Computed values

Task: estimate the DFT-HSE06 result for Cr2UO6 (chromium uranium oxide) (space group P-31m, #162).
Answer: calculated minimum direct energy gap 2.74 eV

Task: estimate the DFT-HSE06 result for Rb3NbS4 (rubidium niobium sulfide) (space group I-43m, #217).
Answer: calculated minimum direct energy gap 3.22 eV

Q: What does DFT-HSE06 give for PSBr (space group Pbcm, #57)?
A: The calculated minimum direct energy gap is 3.22 eV.

Task: estimate the DFT-HSE06 result for Cs4UO5 (space group I4/m).
Answer: calculated minimum direct energy gap 3.48 eV

Task: estimate the DFT-HSE06 result for Mg3CdO4 (magnesium cadmium oxide) (space group Cmmm, #65).
Answer: calculated minimum direct energy gap 4.26 eV, mass per unit volume 5.01 g/cc and decomposition energy ΔE_d (compound minus competing phases) 76 meV/atom

Task: estimate the DFT-HSE06 result for Cs3Ta(O2)4 (space group I-42m, #121).
Answer: calculated minimum direct energy gap 5.67 eV and calculated SOC-corrected band gap 5.52 eV

Task: estimate the DFT-HSE06 result for Hg6(PF6)Te4F3 (space group P3m1, #156).
Answer: calculated minimum direct energy gap 3.07 eV

Q: What does DFT-HSE06 give for Cu4TiS4 (copper titanium sulfide) (space group I-42m, #121)?
A: The calculated minimum direct energy gap is 2.74 eV.

Q: What does DFT-HSE06 give for (NO2)BrF6 (space group P2/m)?
A: The calculated minimum direct energy gap is 3.85 eV.

Task: estimate the HSE06+D3 result for CdSbS2Br (space group C2/m).
Answer: calculated minimum direct energy gap 2.44 eV, mass per unit volume 5.34 g/cc and decomposition energy ΔE_d (compound minus competing phases) -16 meV/atom

As measured, BaSnS2 (monoclinic, P21/c) has a band gap of 2.4 eV.
Q: What does DFT-HSE06 give for BaSnS2 (barium tin sulfide) (space group Cc, #9)?
A: The calculated minimum direct energy gap is 2.32 eV and the calculated SOC-corrected band gap is 2.21 eV.

Task: estimate the DFT-HSE06 result for CsGeVO4 (space group P3m1).
Answer: calculated minimum direct energy gap 3.75 eV

Task: estimate the DFT-HSE06 result for BiScO3 (bismuth scandium oxide) (space group Pnma, #62).
Answer: calculated minimum direct energy gap 4.05 eV

Q: What does DFT-HSE06 give for BaPb2As2 (barium lead arsenide) (space group P-3m1, #164)?
A: The calculated minimum direct energy gap is 0.22 eV.

Q: What does DFT-HSE06 give for K3Cu3Ta2S8 (potassium copper tantalum sulfide) (space group C2/c, #15)?
A: The calculated minimum direct energy gap is 3.32 eV.

Task: estimate the DFT-HSE06 result for Rb3BiBr6 (space group P42/m).
Answer: calculated minimum direct energy gap 4.32 eV